Computed values

Task: estimate the DD-PBE0 on HSE06 geometries result for Be incorporated on the Ga sublattice paired with a Ga vacancy in β-gallium sesquioxide (charge -1, spin 1/2, on the Ga site with 4 O at a mean 1.84 Å and the Ga site with 6 O at a mean 2.00 Å, about C1 symmetry, nucleus: Ga with 4 O at 1.81 to 1.85 Å, 4.07 Å from the atom with the most spin) (remark: this charge is never the stable one; the ground state is unsure; the isotropic part lacks core polarization).
Answer: isotropic hyperfine parameter a(⁶⁹Ga) 4.47 MHz and ⁶⁹Ga anisotropic hyperfine parameter b (A∥ = a + 2b) 0.84 MHz

Q: What does r2SCAN meta-GGA give for Cd diffusion by exchange with a vacancy in platinum dialuminide [Fm-3m] (substitutional on the Al site, paired with V_Al)?
A: The cadmium Bader net charge in the minimum-energy state is 0.35 e, the μ(Cd) in the lowest-energy state is 0 μB, the relaxation volume in the lowest-energy state is 1.9 Å³, the nearest cadmium-platinum separation in the lowest-energy state is 2.66 Å and the nearest cadmium-aluminum separation in the lowest-energy state is 2.97 Å.

Q: What does DFT-LDA give for a bilayer of ZrSSe (S-Zr-Se from the bottom) on ZrSSe (Se-Zr-S from the bottom) in AcB BaC stacking (bottom-up stacking notation, uppercase anions) (remark: not checked against measurements)?
A: The energy relative to AcB CbA stacking is 26.96 meV per unit cell and the vertical distance between the nearest atomic planes of adjacent layers is 3.299 Å.

Q: What does r2SCAN meta-GGA give for an additional potassium atom in the amorphous WSi2 matrix (starting positions at the largest voids, after relaxation, mean over sites) (remark: a learned potential made the glass)?
A: The Q_B(K) at the TS of the lowest-E_a hop is 0.60 e, the V_B(K) at the TS of the lowest-E_a hop is 14.3 Å³, the μ(K) at the saddle point, lowest-barrier hop is 0 μB and the distance from K to its nearest atom at the easiest hop's saddle is 2.73 Å.

Q: What does PBE0-D3(BJ)/SMD//B3LYP-D4 give for the aqueous cleavage of the Ge-Ge bond of Ge(OGeH3)3-GeH3 (a cluster model of germanium under its native oxide) by F⁻ (3 additional explicit H₂O, etchant at 1 mol L⁻¹, associative reaction path) (remark: this method missed its lab check; the change with temperature is unreliable; rough, as its top isn't a saddle; ωB97M-V's barriers for Ge and SiGe are far above those from measured etch rates)?
A: The log10(k_Eyring/s⁻¹) per bond at 80 °C with 1 mol/L etchant is -9.6.

Q: What does HSE06-D3(BJ)//r²SCAN+rVV10 give for the reaction O-H* + SiMe2(NMe2)2 → O-SiMe2(NMe2)* + HNMe2 (first ligand exchange) on amorphous SiO2 with 4.1 OH per nm² (1.45 nm² cell) (remark: r2SCAN+rVV10 missed its lab check on barriers; a higher saddle may lie on the way; one patch of a glass that a learned potential made; other bonds change too; the path ends above the lowest product, and the step's own rise may be far lower; the saddle covers only a later part of the step)?
A: The overall energy barrier including desorption (largest rise from any state to a later one) is 0.80 eV.

Q: What does r²SCAN+rVV10 with PBEsol's Born charges and ε∞ give for perovskite SrZrO3 with 1 Al and 1 Ta both substituting for Zr per 8 formula units (lowest-energy ordering found, zero-stress cell, space group P-1, pseudocubic lattice parameters a ≤ b ≤ c, single domain at 0 K under fixed strain) (remark: this method missed its lab check)?
A: The minimum principal static relative permittivity is 31.1, the intermediate principal static dielectric constant is 34.5 and the maximum principal static relative permittivity is 63.7.

Q: What does HSE06 hybrid DFT give for H_i near the interfaces of Hf0.5Zr0.5O2 with a SiO2 interlayer on Si(001) (d = 0.6 Å into a-SiO2 from the first SiO2/Hf0.5Zr0.5O2 interface (interface 2), 1×O in the +1 state, 1×Hf in the -1 state) (remark: one site in one model; shallow levels aren't counted; its depth differs with its charge)?
A: The stable charge state at the Si VBM is 1 e and the stable charge q with the Fermi energy at the bottom of the Si conduction band is -1 e.

Task: estimate the ωB97X-V result for the reactant complex of the gas-phase protolysis ReCl5 + HCOOH → Re(HCOO)Cl4 + HCl (triplet).
Answer: Hirshfeld charge of the first reactant fragment -0.18 e and net unpaired spin population on the atoms from the first reactant 1.98

Q: What does r²SCAN+rVV10 give for C [P63/mmc] (graphitic structure, in shear on (10-10) along [-12-10], other stresses relaxed) (remark: past the first instability in r2SCAN+rVV10)?
A: The separation of the neighboring carbon atoms pulled apart most when sheared to 35% strain is 1.641 Å and the separation of the neighboring carbon atoms pulled apart most when sheared to 38.5% strain is 1.672 Å.

Q: What does dielectric-dependent range-separated hybrid r²SCAN give for Re adatom on free-standing monolayer 2H-WSe2?
A: The preferred charge state when the Fermi level lies at the middle of the band gap is 0.00 e, the most positive thermodynamically stable charge is 1 e and the q_min (stable charge states) is -1 e.

Q: What does DLPNO-CCSD(T)/CBS//B3LYP-D4 plus ωB97M-V/SMD solvation give for the aqueous reaction H2O + Si(OH)3(Si(GeH3)(SiH3)2) → Si(OH)4 + SiH(GeH3)(SiH3)2 (undissociated molecules at 1 mol/L in pure water, no explicit solvent) (remark: checked against only a few measurements)?
A: The ΔG at 25 °C is -113.1 kJ/mol.

Q: What does r2SCAN meta-GGA give for In incorporated on the Ga sublattice paired with a Ga self-interstitial in wurtzite gallium mononitride [P6_3mc] (charge state +3)?
A: The q_Bader(Ga) averaged over 3 atoms 3.9 Å from the defect center is 1.57 e and the net Bader charge of one nitrogen atom located 4.3 Å from the centre of the defect is -1.61 e.

Q: What does harmonic transition-state theory on r²SCAN+rVV10//rev-vdW-DF2 give for the reaction AlH3(N(CH3)3)* → AlH3* + N(CH3)3* on Al/Ir-terminated IrAl(110) precovered with 9.8 F per nm² (supercell area of 1.02 nm²) (remark: the same calculation in rev-vdW-DF2 missed its lab check on clean surfaces' barriers; the layer has a lower arrangement that the search missed; the surface itself rearranges; counts from the reactant's rearranged layer; the search may have missed a lower arrangement of the layer; may include a further rebuilding of the surface; no saddle was found on the path; may be too fast, as any rise to the separated fragments isn't counted)?
A: The decadic logarithm of the reactive sticking coefficient at 300 °C in the absence of blocking by the layer is 0.0.

Task: estimate the rev-vdW-DF2 result for the AlH2(N,N′-dimethylacetamidinato) adsorbate on Al/Ru-terminated RuAl(110) (Me-amd: N,N'-dimethylacetamidinate) (remark: this method missed its lab check on binding energies).
Answer: harmonic Gibbs free energy of adsorption at 10 Pa and 200 °C -2.63 eV, harmonic Gibbs free energy of adsorption at 10 Pa and 300 °C -2.37 eV and harmonic Gibbs free energy of adsorption at 10 Pa and 400 °C -2.11 eV

Q: What does r²SCAN+rVV10 give for the etch step (*Ge)3GeH + F(g) → (*Ge)3Ge• + HF(g) (F• taking H) on H-covered Ge(111) with one adatom bound to each topmost Ge (cell area 1.25 nm²) (remark: this method missed its lab check on barriers; a lower path may exist; no saddle was found; semilocal DFT tends to lower or remove radicals' barriers)?
A: The E_a from the start of the path is 0.00 eV.

Task: estimate the transition-state theory on rev-vdW-DF2//r²SCAN+rVV10 result for the reaction SiH4(g) → SiH3* + H* (dissociative adsorption; SiH3 goes to the Al atom and H to the N atom) at two top atoms that face each other across a trough (bare Al and bare N) on clean AlN(10-10) surface (1.23 nm² supercell) (remark: r2SCAN+rVV10 missed its lab check on barriers).
Answer: log10 of the reaction rate per free site in s⁻¹ from the gas at 1 Torr and 1100 °C 3.3, log10 of the reaction rate per free site in s⁻¹ from the gas at 1 Torr and 1350 °C 3.4, log10 of the reaction rate per free site in s⁻¹ from the gas at 1 Torr and 1600 °C 3.5, log10 k_ads→TS (k in s⁻¹) at 1100 °C 10.8 and log10 k_ads→TS (k in s⁻¹) at 1350 °C 11.1

Q: What does HSE06 on r²SCAN geometries give for an O atom (bonded to 2 Ga and 1 Zn; 2.85 Å from the defect) at an O vacancy (charge 0; the missing O was bonded to 1 Ga and 2 Zn; nearest metals Ga at 1.4 Å, Zn at 1.5 Å, Zn at 1.8 Å, Ga at 3.3 Å and Ga at 3.4 Å) in amorphous Ga-Zn-O with Ga:Zn = 1:1 (remark: such values missed their lab check; a learned potential made the glass; the sign means little, as η is near 1)?
A: The C_Q(¹⁷O) is 4.50 MHz.

Q: What does G0W0@ωB97X-D3(BJ)//ωB97X-D3(BJ) give for gaseous GaMe2(NHMe) (name: dimethyl(methylamido)gallium)?
A: The negative of the energy of occupied level 1 relative to vacuum, counted from the highest, degenerate levels grouped is 8.7 eV.

Task: estimate the DD-RSH-CAM result for Cd incorporated on the Hf sublattice in hafnium zirconate [Cmmm].
Answer: nearest-neighbor Cd-O distance (charge state -2) 2.22 Å and Cd displacement from the ideal lattice site, charge state -2 0.00 Å

Q: What does ωB97M-V//ωB97X-D3(BJ) give for the gas-phase dissociation Ge(hmds)2⁺ → Ge(hmds)⁺ + hmds (hmds: bis(trimethylsilyl)amido) (remark: not checked against measurements)?
A: The ΔE_diss(0 K) is 2.07 eV.

Task: estimate the r2SCAN meta-GGA result for the polar Pca2₁ phase of ZrO2 with 6.25 cat.% Sr and 12.5 cat.% Ta (unstressed, disorder represented by a single Zr26Ta4Sr2O64 quasirandom cell).
Answer: orientationally averaged static dielectric constant, clamped cell 30.3, ε_11^S (static, a = long axis) 22.8, static relative permittivity ε_r along the b axis at constant strain 34.4 and ε_cc(0) at fixed strain, c being the polar axis 33.6

Task: estimate the ωB97X-D3(BJ) result for gaseous W(CO)5(PMe3)⁻ (doublet, anion of: pentacarbonyl(trimethylphosphine)tungsten) (remark: more diffuse functions might bind the anion more).
Answer: shortest distance from the central tungsten atom to a ligand carbon atom 2.008 Å, center-to-ligand d_max(W–C) 2.042 Å, r(W-P) 2.548 Å, θ_min(C–W–C) 90 °, maximum C–W–C valence angle 177 ° and θ_min(C–W–P) 87 °

Q: What does DD-PBE0 on HSE06 geometries give for an Ir interstitial defect in monoclinic hafnium(IV) oxide (charge 0, spin 1/2, about C1 symmetry, nucleus: O with 3 Hf at 2.13 to 2.22 Å and 1 Ir at 2.15 Å, 2.15 Å from the atom with the most spin) (remark: this charge is never the stable one)?
A: The Fermi contact hyperfine coupling a_iso of ¹⁷O is -45.3 MHz, the anisotropic part b of the ¹⁷O hyperfine interaction (A∥ = a_iso + 2b) is -21.7 MHz, the electric quadrupole interaction constant eQV_zz/h of O-17 is -3.67 MHz and the Voronoi atomic spin population ρ is 0.127 electrons.

Q: What does r2SCAN meta-GGA give for an O atom (bonded to 4 Zn; 3.42 Å from the defect) at interstitial H (charge -1; as a hydroxyl; nearest metals Zn at 2.2 Å, Zn at 2.3 Å, Zn at 2.4 Å, Zn at 2.4 Å and Zn at 2.5 Å) in amorphous In-Zn-O with In:Zn = 1:5 (remark: not checked against measurements; a learned potential made the glass; metals trap two of the electrons, and in HSE06 such forms are almost never as stable as charge +1; includes a lasting rearrangement of the glass; without the cell's charged background, about 0.2 eV higher per unit of positive charge; with the core hole its sign may differ)?
A: The initial-state O 1s binding energy relative to the average for oxygen in the defect-free film is 0.22 eV and the initial-state O 1s core-level binding energy shift relative to the same atom in the defect-free structure is 0.02 eV.

Task: estimate the HSE06 hybrid DFT result for the polar Pca2₁ phase of Hf0.5Zr0.5O2 with 3.12 cat.% Sr and 3.12 cat.% W (unstressed, disorder represented by a single Hf15Zr15SrWO64 quasirandom cell) (remark: not checked against measurements).
Answer: computed E_g (counting any defect levels) 4.10 eV

Task: estimate the HSE06 hybrid DFT result for V_O+H near the SiO2/Si0.75Ge0.25(001) interface, with the Si0.75Ge0.25 strained to Si (0.3 Å from interface 1 on the Si0.75Ge0.25 side) (remark: one site in one model; not checked against measurements).
Answer: passivation energy referenced to molecular H2 (negative = exothermic, E_F at mid-gap of Si0.75Ge0.25) 0.48 eV

Q: What does RPBE give for diffusion of the Ru vacancy along the coincidence interface of RuAl(110) with N-terminated TiN(111) (commensurate 13:21 interface supercell, rotated 11.3°, TiN strained 1.7%/-1.2%) (remark: the same calculation in r2SCAN missed its lab check; an idealized interface)?
A: The migration barrier along [001] is 2.46 eV, the migration barrier along [1-10] is 2.46 eV, the lowest activation energy for migration along the boundary minus that in the bulk is 0.49 eV and the migration barrier in the easiest direction minus the bulk's, plus the segregation energy is -1.39 eV.

Q: What does r²SCAN ΔSCF give for a Ga atom (with a share of the trapped electrons; neighbours O at 1.91, 1.92 and 2.02 Å; nearest metal Zn at 2.54 Å; 1.55 Å from the defect) at an O vacancy with one H 2.7 Å away (charge -1; as H on metal; the missing O was bonded to 1 In, 1 Ga and 1 Zn; the metals nearest to the vacant site are Ga at 1.6 Å, Zn at 1.7 Å, In at 2.3 Å, Zn at 3.2 Å and Zn at 3.7 Å) in amorphous phase of In-Ga-Zn-O with 5:1:6 cation stoichiometry (remark: not checked against measurements; a learned potential made the glass; it may ionize in a larger cell; metals trap two of the electrons, and in HSE06 such forms are almost never as stable as charge +1; without the cell's charged background, about 0.2 eV higher per unit of positive charge)?
A: The Ga 2p XPS binding energy shift vs. the mean over Ga atoms in the defect-free film is -0.53 eV.

Task: estimate the RPBE//r²SCAN+rVV10 result for the reaction HF(g) → HF(surface, split or whole) on hydroxylated α-Al2O3(1-102), with 4.1 terminal OH and 4.1 bridging OH per nm², after adsorbing 4.9 HF per nm² (1.22 nm² supercell) (remark: not checked against measurements; the starting surface has a lower form).
Answer: average reaction energy from zero to this coverage -1.50 eV and avg. reaction energy, initial coverage 3.3 nm⁻², final coverage as stated -1.11 eV

Task: estimate the r2SCAN meta-GGA result for an O atom (neighbours Ga at 1.82 Å (which has 4 O), Zn at 1.91 Å (4 O), In at 2.17 Å (5 O); 2.77 Å from the defect) at interstitial H (charge -1; as H on metal; nearest metals In at 1.8 Å, Zn at 1.9 Å, Zn at 2.5 Å, Zn at 3.0 Å and Zn at 3.0 Å) in amorphous In-Ga-Zn oxide (In:Ga:Zn = 1:3:6) (remark: such values missed their lab check; a learned potential made the glass; usually not the lowest form at this charge).
Answer: C_Q(¹⁷O) 4.52 MHz and quadrupolar asymmetry parameter η_Q 0.26

Task: estimate the harmonic transition-state theory on rev-vdW-DF2 result for the reaction Hf(cyclo[CCHCHCHCH])(Cp)* → Hf(Cp)* + cyclo[CCHCHCHCH]* on Si-terminated HfSi(210) (axes b < c < a) (remark: this method missed its lab check on barriers).
Answer: decadic logarithm of the forward rate coefficient in s⁻¹ at 200 °C 2.8, decadic logarithm of the forward rate coefficient in s⁻¹ at 300 °C 4.5, decadic logarithm of the forward rate coefficient in s⁻¹ at 400 °C 5.7 and lg(k_rev/s⁻¹) at 300 °C, site-normalised, unit coverages 7.3